{"formula": "Y2Sc3Pd2", "sg": "C2/m, #12", "xc": "DFT-r2SCAN", "μ_0M_s [T]": 0.16, "spin polarisation at the Fermi level [%]": 35}
{"formula": "Y4ScIn3", "sg": "R-3m", "xc": "DFT-r2SCAN", "per-atom electron population of the occupied Y(4d) states": 2.1, "normalized first moment of the occupied Y 4d projected density of states about EF [eV]": -1.58, "per-atom electron population of the occupied Sc(3d) states": 1.7, "normalized first moment of the occupied Sc 3d projected density of states about EF [eV]": -0.75, "per-atom electron population of the occupied In(5s) states": 1.2, "normalized first moment of the occupied In 5s projected density of states about EF [eV]": -5.74}
{"formula": "ZnBeSe2", "sg": "P-4m2, #115", "xc": "DFT-r2SCAN", "r2SCAN band gap before spin-orbit correction [eV]": 3.01}
{"formula": "RbPbMoF6", "sg": "Imma, #74", "xc": "r²SCAN+U", "DOS effective mass md* of the conduction band [m₀]": 0.55, "effective density of states at the conduction band edge at 300 K [cm⁻³]": 1e+19, "separation between the lowest conduction band and the next one of the same spin [eV]": 0.91, "separation between Ec↑ and Ec↓ [eV]": 0.15, "effective mass of a hole (m*h) [m₀]": 26, "hole DOS mass mdh [m₀]": 8.3}
{"formula": "C3H5CdNO2S", "sg": "P212121, #19", "xc": "r²SCAN+rVV10", "mean Bader basin volume V_Bader of N [Å3]": 11.8, "mean Bader basin volume V_Bader of H [Å3]": 4.4, "mean Bader basin volume V_Bader of Cd [Å3]": 16.3, "mean Bader basin volume V_Bader of C [Å3]": 6.4, "mean Bader basin volume V_Bader of O [Å3]": 15.4, "mean Bader basin volume V_Bader of S [Å3]": 25.1}
{"formula": "PdAg2Au9", "sg": "P4/mmm, #123", "xc": "DFT-r2SCAN", "modulus of rigidity (G) [GPa]": 25.8, "Young modulus [GPa]": 73.1, "Poisson ratio (ν)": 0.42, "ρ [g/cm^3]": 16.8, "K [GPa]": 146, "universal elastic anisotropy index": 1.0}
{"formula": "Pt12CuIn3", "sg": "P4/mmm", "xc": "DFT-r2SCAN", "Pt 5d PDOS at EF (states/eV/Pt atom)": 1.00, "Cu 3d PDOS at EF (states/eV/Cu atom)": 0.58, "In 5s PDOS at EF (states/eV/In atom)": 0.21, "In 5p PDOS at EF (states/eV/In atom)": 0.12}
{"formula": "La2SbS5", "sg": "Pbam, #55", "xc": "DFT-r2SCAN", "DOS at the Fermi level (SOC included) [per eV per atom]": 0.19}
{"formula": "MgRh4In3", "sg": "I4/mmm, #139", "xc": "DFT-r2SCAN", "Rh 4d PDOS at EF (states/eV/Rh atom)": 0.20, "In 5s PDOS at EF (states/eV/In atom)": 0.014, "In 5p PDOS at EF (states/eV/In atom)": 0.11}
{"formula": "PtAg4Zn5", "sg": "P4/mmm, #123", "xc": "DFT-r2SCAN", "mean Bader basin volume V_Bader of Pt [Å3]": 18.7, "mean Bader basin volume V_Bader of Ag [Å3]": 17.6, "mean Bader basin volume V_Bader of Zn [Å3]": 12.7}
{"formula": "Sr8Bi5I", "sg": "I-4, #82", "xc": "r²SCAN+rVV10", "calculated Eg [eV]": 1.13}
{"formula": "La6CoRh2Pt", "sg": "R3, #146", "xc": "DFT-r2SCAN", "shortest La–Co bond length [Å]": 2.78, "shortest La–Rh bond length [Å]": 2.86, "shortest La–Pt bond length [Å]": 2.96}
{"formula": "Ba2Mg4Zn3Al", "sg": "P-4m2", "xc": "DFT-r2SCAN", "shortest Mg–Zn bond length [Å]": 2.78, "shortest Mg–Al bond length [Å]": 2.84, "shortest Ba–Zn bond length [Å]": 3.62}
{"formula": "Mg5PtAu6", "sg": "Immm, #71", "xc": "DFT-r2SCAN", "real permittivity ε′ at 633 nm": -15, "dielectric loss factor ε″ at 633 nm wavelength": 14}
{"formula": "LiSbS2", "sg": "C2/c, #15", "xc": "DFT-r2SCAN", "size of the Sb NMR quadrupolar coupling CQ [MHz]": 284, "frequency of the uppermost Sb NQR line [MHz]": 76.7, "EFG Vzz (S) [×10²¹ V/m²]": 10.4, "S quadrupolar asymmetry parameter ηQ": 0.92, "size of the S NMR quadrupolar coupling CQ [MHz]": 17.5, "frequency of the uppermost S NQR line [MHz]": 9.93}
{"formula": "Ti2TaPtN", "sg": "P4/mmm, #123", "xc": "DFT-r2SCAN", "average Bader charge of Ti [e]": 1.48, "average Bader charge of Ta [e]": 1.40, "average Bader charge of Pt [e]": -2.38, "average Bader charge of N [e]": -1.98}
{"formula": "magnesium chromate", "sg": "Cmcm, #63", "xc": "DFT-r2SCAN", "pressure derivative of the band gap [meV/GPa]": 9.5, "calculated change in band gap per unit volumetric strain [eV]": -0.64, "calculated volume deformation potential of the minimum direct band gap [eV]": 0.18, "K [GPa]": 67.0}
{"formula": "BaS3O9", "sg": "P21, #4", "xc": "DFT-r2SCAN", "mh* at 4° from [101] [m₀]": 31, "hole effective mass along [010] [m₀]": 33}
{"formula": "ZrNbAu", "sg": "P4/nmm, #129", "xc": "DFT-r2SCAN", "C_abs/V of a small sphere in water (400–700 nm) [μm²/μm³]": 11, "C_abs/V of a small sphere in water (700–1350 nm) [μm²/μm³]": 5.4}
{"formula": "K3ScIn2O6", "sg": "C2/m, #12", "xc": "DFT-r2SCAN", "per-atom electron population of the occupied K(3p) states": 5.9, "potassium 3p band centre (filled states only, valence band top at zero) [eV]": -12.22, "per-atom electron population of the occupied Sc(3d) states": 1.1, "scandium 3d band centre (filled states only, valence band top at zero) [eV]": -1.99, "per-atom electron population of the occupied In(5s) states": 0.6, "indium 5s band centre (filled states only, valence band top at zero) [eV]": -4.13}
{"formula": "Li3Cr2VO6", "sg": "C2/m, #12", "xc": "r²SCAN+U", "hole effective mass along [010] [m₀]": 1.9, "a-axis hole effective mass [m₀]": 30}
{"formula": "BaV2O5", "sg": "Pmmn", "xc": "r²SCAN+U shifted to the HSE06 gap", "index of refraction for a-polarized light (589 nm)": 1.99, "refractive index nb at 589 nm": 2.00, "refractive index n in the crystallographic c direction at λ = 589 nm": 2.11}
{"formula": "Sr2Pd3", "sg": "Immm, #71", "xc": "DFT-r2SCAN", "NN Pd–Pd separation [Å]": 2.72, "shortest Sr–Pd bond length [Å]": 3.07}
{"formula": "HfTiAs2", "sg": "P63mc, #186", "xc": "DFT-r2SCAN", "stiffness coefficient c11 [GPa]": 198, "stiffness coefficient c12 [GPa]": 81.4, "stiffness coefficient c13 [GPa]": 95.4, "stiffness coefficient c33 [GPa]": 219, "stiffness coefficient c44 [GPa]": 120}
{"formula": "LaAg3(CN)6·3H2O", "sg": "P63/mcm, #193", "xc": "r²SCAN+rVV10", "mn* parallel to the (001) plane [m₀]": 0.38, "me*[001] [m₀]": 15}
{"formula": "SrAg2GaGe", "sg": "Imm2", "xc": "DFT-r2SCAN", "Drude plasma energy ħΩ_p [eV]": 4.67, "rms band velocity at the Fermi level [×10⁵ m/s]": 6.98, "ρλ [×10⁻¹⁶ Ω m²]": 17.8, "lowest free-carrier plasma energy [eV]": 3.94, "maximum Drude plasma frequency [eV]": 5.43, "product of bulk resistivity and mean free path (ρ0λ) along the optimal axis [×10⁻¹⁶ Ω m²]": 15.4}
{"formula": "MgAg4Zn8", "sg": "Pmm2, #25", "xc": "DFT-r2SCAN", "average Bader charge of Mg [e]": 1.42, "average Bader charge of Ag [e]": -0.43, "average Bader charge of Zn [e]": 0.04}
{"formula": "LaHg2", "sg": "P6/mmm, #191", "xc": "DFT-r2SCAN", "mean Bader basin volume V_Bader of La [Å3]": 23.7, "mean Bader basin volume V_Bader of Hg [Å3]": 27.9}
{"formula": "RuZn7", "sg": "Fm-3m, #225", "xc": "DFT-r2SCAN", "reflectance at a wavelength of 450 nm [%]": 59, "reflectance at a wavelength of 550 nm [%]": 64, "reflectance at a wavelength of 633 nm [%]": 55, "reflectance at a wavelength of 650 nm [%]": 53}
{"formula": "BaTi4Se8", "sg": "R-3m", "xc": "r²SCAN+rVV10", "log-log slope of magnetic moment versus volume": 2.62, "K [GPa]": 34.7}
{"formula": "FeCoAlB2", "sg": "Amm2, #38", "xc": "DFT-r2SCAN", "stiffness coefficient c44 [GPa]": 139, "stiffness coefficient c55 [GPa]": 143, "stiffness coefficient c66 [GPa]": 173}
{"formula": "TaNiB", "sg": "Cmcm, #63", "xc": "DFT-r2SCAN", "stiffness coefficient c11 [GPa]": 420, "stiffness coefficient c12 [GPa]": 170, "stiffness coefficient c13 [GPa]": 217, "stiffness coefficient c22 [GPa]": 518, "stiffness coefficient c23 [GPa]": 135, "stiffness coefficient c33 [GPa]": 479}